At the DFT-r2SCAN level, the (112̄0) facet of hexagonal O₃W (P6/mmm) (12.4 Å film) shows a mean distance to the nearest neighbour of 1.895 Å, a distance between the film's outermost nuclei of 10.60 Å and a shortest distance between two atoms of 1.844 Å.

At the PBE+D3(BJ) level, PtSSe₃Sn (P3m1) shows a lattice constant a of 3.771 Å and a lattice constant c of 10.67 Å.

At the DFT-PBEsol level, a neutral hydrogen interstitial in B₂Mn (P6/mmm) (24-atom cell) shows a density of states within about 0.4 eV of the Fermi level of 0.308 states/eV per atom, a spin polarisation near the Fermi level of 5.76 %, a net spin moment of the cell of 0.158 μB and a largest spin moment on one atom of 2.029 μB.

According to DFT-PBE, the (101̄0) facet of wurtzite AlN (P6₃mc) (16.3 Å film) has a surface energy of 2.17 J/m².

According to DFT-PBEsol, the (110) surface of MgZnO2 (P4/mmm) (6.4 Å film) has an ionization potential of 4.54 eV.

At the DFT-r2SCAN level, Ga4Al2P3N3 (C222) (remark: doubtful) shows a hole mass (harmonic mean over directions) of 0.531 m_e.

According to DFT-PBE, a (100) thin film of IrO₂ (about 11 Å thick, with S for the outermost O) has a theoretical band gap of 0.00 eV.

At the DFT-PBE level, the (110) facet of B2 CoTi (4.2 Å film) shows a surface energy of 1.80 J/m².

At the DFT (LDA) level, a neutral Al-on-Ti antisite in TiTaAl6 (Cmmm) (32-atom cell) shows a density of states within about 0.4 eV of the Fermi level of 0.325 states/eV per atom.

At the DFT (LDA) level, O₄TiV (I4̄m2) (remark: doubtful: it includes the strain energy of another functional's geometry) shows an energy of formation of -2.97 eV per atom.

According to PBEsol+D3, the (110) facet of ClRb (Pm3̄m) (16.5 Å film) has an ionization potential of 5.12 eV.

At the DFT-PBEsol level, FeMnNiPd (P4mm) shows a lattice constant a of 2.673 Å, a lattice constant c of 7.026 Å, a density of 9.124 g/cm³, a mean distance to the nearest neighbour of 2.529 Å and a shortest distance between two atoms of 2.480 Å.